Computed values

transition-state theory on RPBE with r2SCAN+rVV10's prefactor gives an isolated W adatom on Cu(100) under 3% biaxial compressive strain (remark: not checked against measurements; the adatom is metastable, as it's lower once it enters or rearranges the surface; functionals disagree on its spin; the prefactor is assumed, and may be tenfold off) an exchange frequency per pathway with a surface atom at 25 °C of 1800 s⁻¹, an exchange frequency per pathway with a surface atom at 100 °C of 120000 s⁻¹, an exchange frequency per pathway with a surface atom at 250 °C of 1.5e+07 s⁻¹ and an exchange frequency per pathway with a surface atom at 400 °C of 2.1e+08 s⁻¹.
transition-state theory on RPBE with r2SCAN+rVV10's prefactor predicts that a W adatom on Ag(100) (remark: the same calculation in r2SCAN+rVV10 missed its lab check on barriers; the prefactor is assumed, and may be tenfold off) has an exchange frequency per pathway with a surface atom at 25 °C of 2.8e+07 s⁻¹, an exchange frequency per pathway with a surface atom at 100 °C of 2.7e+08 s⁻¹, an exchange frequency per pathway with a surface atom at 250 °C of 3.6e+09 s⁻¹ and an exchange frequency per pathway with a surface atom at 400 °C of 1.5e+10 s⁻¹.
transition-state theory on RPBE gives a Ni adatom on Fe(100) (remark: the same calculation in r2SCAN+rVV10 missed its lab check on barriers; the prefactor is assumed, and may be tenfold off) an exchange frequency per pathway with a surface atom at 25 °C of 0.064 s⁻¹, an exchange frequency per pathway with a surface atom at 100 °C of 36 s⁻¹, an exchange frequency per pathway with a surface atom at 250 °C of 49000 s⁻¹ and an exchange frequency per pathway with a surface atom at 400 °C of 2.7e+06 s⁻¹.
transition-state theory on PBEsol with r2SCAN+rVV10's prefactor predicts that an Ag adatom on Al(110) (remark: the same calculation in r2SCAN+rVV10 missed its lab check on barriers; the prefactor is assumed, and may be tenfold off) has an exchange frequency per pathway with a surface atom at 25 °C of 1.1e+06 s⁻¹, an exchange frequency per pathway with a surface atom at 100 °C of 2.1e+07 s⁻¹, an exchange frequency per pathway with a surface atom at 250 °C of 5.9e+08 s⁻¹ and an exchange frequency per pathway with a surface atom at 400 °C of 3.8e+09 s⁻¹.
transition-state theory on r2SCAN+rVV10 predicts that a single Pt adatom on Nb(100) (remark: this method missed its lab check on barriers; the prefactor is assumed, and may be tenfold off) has an exchange frequency per pathway with a surface atom at 25 °C of 9.5e-11 s⁻¹, an exchange frequency per pathway with a surface atom at 100 °C of 2.9e-06 s⁻¹, an exchange frequency per pathway with a surface atom at 250 °C of 0.38 s⁻¹ and an exchange frequency per pathway with a surface atom at 400 °C of 260 s⁻¹.
transition-state theory on PBEsol with r2SCAN+rVV10's prefactor predicts that a W adatom on Mo(211) (remark: the same calculation in r2SCAN+rVV10 missed its lab check on barriers; the adatom is metastable, as it's lower once it enters or rearranges the surface; the prefactor is assumed, and may be tenfold off) has an exchange frequency per pathway with a surface atom at 25 °C of 5.8e-09 s⁻¹, an exchange frequency per pathway with a surface atom at 100 °C of 7.7e-05 s⁻¹, an exchange frequency per pathway with a surface atom at 250 °C of 3.9 s⁻¹ and an exchange frequency per pathway with a surface atom at 400 °C of 1600 s⁻¹.
transition-state theory on RPBE with r2SCAN+rVV10's prefactor predicts that a single Co adatom on two layers of pseudomorphic Cu on Ru(0001) (remark: not checked against measurements; the added element's arrangement is assumed; the prefactor is assumed, and may be tenfold off) has an exchange frequency per pathway with a surface atom at 25 °C of 1100 s⁻¹, an exchange frequency per pathway with a surface atom at 100 °C of 95000 s⁻¹, an exchange frequency per pathway with a surface atom at 250 °C of 1.5e+07 s⁻¹ and an exchange frequency per pathway with a surface atom at 400 °C of 2.5e+08 s⁻¹.
transition-state theory on r2SCAN+rVV10 gives a single Co adatom on Au(111) under 3% of biaxial tension (remark: not checked against measurements; the prefactor is assumed, and may be tenfold off) an exchange frequency per pathway with a surface atom at 25 °C of 160000 s⁻¹, an exchange frequency per pathway with a surface atom at 100 °C of 4.6e+06 s⁻¹, an exchange frequency per pathway with a surface atom at 250 °C of 2.2e+08 s⁻¹ and an exchange frequency per pathway with a surface atom at 400 °C of 1.9e+09 s⁻¹.